diamond-cubic Ge, Al–Ga defect pair (Al_{Ge}–Ga_{Ge}) by r²SCAN => (2-/-) thermodynamic transition level above the valence band edge 0.15 eV
triclinic Fe4O5F3 (space group P1, no. 1) by r²SCAN => TC 320 K, mean-field estimate of the ordering temperature 730 K
monoclinic BaWTeO5F2 (space group P2_1/c, no. 14), W on the Te site (W_{Te}) by r2SCAN with HSE06 band edges => PL FWHM (300 K, hole capture, initial charge +1) 0.69 eV
MnFe5Co6 (space group Immm) by r2SCAN + SOC => orbital moment μL of Mn for spins parallel to the c axis 0.014 μ_B, Mn orbital moment for magnetization along the b axis 0.014 μ_B
orthorhombic Sr2NiIrGe2 (space group Ibam, no. 72) by r2SCAN+rVV10 => main component Vzz of the EFG tensor at Ir -8.20 ×10²¹ V/m², (Vxx − Vyy)/Vzz at the Ir site 0.30, Ir quadrupolar coupling constant CQ (absolute value) 162 MHz, max. NQR freq. (Ir) 82.1 MHz
tetragonal MoFeNi14 (space group P4/mmm, no. 123) by r2SCAN + SOC => anisotropy constant K 0.56 MJ/m³, magnetic anisotropy energy (MAE) 0.047 meV per magnetic atom, μ₀H_a 1.9 T, magnetic hardness parameter 1.15, BH_max limit 107 kJ/m³
monoclinic NiAuBi3 (space group C2/m, no. 12) by r²SCAN => Au quadrupolar coupling constant CQ (absolute value) 157 MHz, max. NQR freq. (Au) 80.6 MHz
tetragonal BaIn8 (space group I4/mmm, no. 139) by r²SCAN => elastic stiffness C66 4.2 GPa
tetragonal La4Ir2Pt (space group I-42d, no. 122), 193Ir Mössbauer spectrum by r²SCAN => quadrupole splitting ΔEQ of Ir -4.80 mm/s, main component Vzz of the EFG tensor at Ir -30.8 ×10²¹ V/m², (Vxx − Vyy)/Vzz at the Ir site 0.25
V/InGaAs2 (001) Schottky contact by r2SCAN with HSE06 band edges (remark: this method failed a lab check: a barrier's change between two contacts on one III–V crystal; this method failed a lab check: a barrier's change between two nitrides or other such compounds on Si or Ge) => Schottky barrier Φn 0.03 eV
orthorhombic Mn4ZnGa3 (space group Pmmm, no. 47) by r2SCAN + SOC => anisotropy constant K 0.0017 MJ/m³, magnetic anisotropy energy (MAE) 0.0003 meV per magnetic atom
Cr2CoB2 (space group P4/mbm) by r²SCAN => mean-field estimate of the ordering temperature 1370 K, Weiss temperature θW 1340 K
cubic Ba2YHfO6 (space group Fm-3m, no. 225) by r²SCAN => magnon stiffness 845 meV Å², exchange stiffness constant 2.1 pJ/m
monoclinic Bi3SeS3 (space group P2_1/m, no. 11), electron transport by HSE06 + SOC => S at carrier concentration 1e+20 cm⁻³ and T = 900 K -9 μV/K, S at carrier concentration 1e+21 cm⁻³ and T = 900 K -4 μV/K
orthorhombic Sr2PdPtAl4 (space group Amm2, no. 38) by r²SCAN => main component Vzz of the EFG tensor at Pt 23.3 ×10²¹ V/m², (Vxx − Vyy)/Vzz at the Pt site 0.45
BaGa2Si2O8 (space group C2/c), O vacancy, site 8f at 0.25 0.12 0.0 by r2SCAN with HSE06 band edges (remark: further charges may be stable) => (0/2+) thermodynamic transition level above the valence band edge 2.99 eV, (0/2+) thermodynamic transition level below the conduction band edge 3.01 eV
tetragonal Sc5Co2Pt (space group I4/mcm, no. 140) by r2SCAN + SOC => orbital moment μL of Co for spins parallel to the c axis 0.032 μ_B, μ_orb of Co (spins ∥ [110]) 0.028 μ_B
tetragonal Sr3Ga2O6 (space group I4/mmm, no. 139), Ga interstitial (Ga_{i}) by r2SCAN with HSE06 band edges (remark: further charges may be stable) => (+/3+) thermodynamic transition level below the conduction band edge 0.28 eV
Sr3GeO (010) [Pnma]/CaO2 (001) [I4/mmm] heterostructure by r2SCAN+rVV10 with HSE06 band edges => CBO (Sr3GeO relative to CaO2) -0.12 eV
cubic NiSi64 (space group P-43m, no. 215) by r2SCAN + SOC (remark: The undoped crystal's own electrons and holes change the coefficient by 10 μV/K or more up to 10¹⁸ per cm³ at 600 K and up to 10¹⁹ at 900 K, and the second set's often at heavier doping and lower temperature too. Those values, of which some even have their sign reversed, hang on the gap, and on giving electrons and holes the same relaxation time) => intrinsic Seebeck coefficient at 300 K 4 μV/K, intrinsic Seebeck coefficient at 600 K -13 μV/K, intrinsic Seebeck coefficient at 900 K -58 μV/K
tetragonal Ti3CoIr2 (space group P4/mmm, no. 123) by r²SCAN => main component Vzz of the EFG tensor at Ir -1.30 ×10²¹ V/m², (Vxx − Vyy)/Vzz at the Ir site 0.00
orthorhombic Hf3Mn2Co (space group Pmmm, no. 47) by r2SCAN + SOC => anisotropy constant K 2.11 MJ/m³, magnetic anisotropy energy (MAE) 0.64 meV per magnetic atom, μ₀H_a 21 T, magnetic hardness parameter 6.56, BH_max limit 12 kJ/m³
orthorhombic Fe2Pd6Cu (space group Fmmm, no. 69) by r2SCAN + SOC => orbital moment μL of Fe for spins parallel to the c axis 0.048 μ_B, orbital moment μL of Fe for spins parallel to the a axis 0.045 μ_B
trigonal Mn4Fe2Ga3 (space group P-3m1, no. 164) by r2SCAN + SOC => anisotropy constant K 0.24 MJ/m³, magnetic anisotropy energy (MAE) 0.030 meV per magnetic atom, μ₀H_a 0.33 T, magnetic hardness parameter 0.30, BH_max limit 391 kJ/m³
Al0.7Tm0.3O1.5/WSe2 monolayer heterojunction by r²SCAN (remark: a learned potential made the glass; this method failed its lab check) => gate dielectric density 5.060 g/cm^3, ε_inf (insulator) 3.001
monoclinic K4IrO4 (space group C2/m, no. 12) by r²SCAN => main component Vzz of the EFG tensor at Ir 55.1 ×10²¹ V/m², (Vxx − Vyy)/Vzz at the Ir site 0.01, Ir quadrupolar coupling constant CQ (absolute value) 1088 MHz, max. NQR freq. (Ir) 544 MHz
tetragonal MgIn2SnAs4 (space group I-42m, no. 121) by r2SCAN+rVV10 and r2SCAN => hole effective mass including the polaron correction 0.52 m_0
monoclinic MgP2O6 (space group C2/c, no. 15), substitutional Li on the Mg site (Li_{Mg}), 4c position, (x, y, z) = (0.25, 0.25, 0), growth chemical potentials minimizing the defect's E_form by r2SCAN with HSE06 band edges (remark: further charges may be stable) => midgap formation energy -0.56 eV
monoclinic Rb2Fe2Cl7 (space group C2/m, no. 12) by HSE06 => max. abs. magnetic moment per Fe atom (within atomic spheres) 3.74 μ_B, max. abs. magnetic moment per Cl atom (within atomic spheres) 0.14 μ_B
ThPt (space group Cmcm) by r²SCAN => (Vxx − Vyy)/Vzz at the Th site 0.03, main component Vzz of the EFG tensor at Pt 21.0 ×10²¹ V/m², (Vxx − Vyy)/Vzz at the Pt site 0.77
CdPdF6 (space group R-3), F vacancy by DD-RSH-CAM => (-/0) thermodynamic transition level above the valence band edge 5.48 eV, (-/0) thermodynamic transition level below the conduction band edge 1.79 eV
tetragonal NbMnNi2 (space group P4/mmm, no. 123) by r2SCAN + SOC => orbital moment μL of Mn for spins parallel to the c axis 0.013 μ_B, orbital moment μL of Nb for spins parallel to the a axis -0.008 μ_B, orbital moment μL of Mn for spins parallel to the a axis 0.009 μ_B